Simulation summary

[LDA] rhombohedral LaAlO3, under 9 GPa: H − H(Pm-3m) = -1.37 meV per atom
[MS2] PbSnO3 (P4mm), under 4 GPa (remark: doubtful: it includes the strain energy of another functional's geometry): H − H(Pm-3m) = -16.52 meV per atom
[revPBE] rhombohedral BaTiO3 (R3m), at 4 GPa: H − H(Pm-3m) = -9.83 meV per atom
[PET-OMat-S (machine-learned potential)] CsHgBr3 (I4/mcm), at 0.5 GPa: H − H(Pm-3m) = -0.75 meV per atom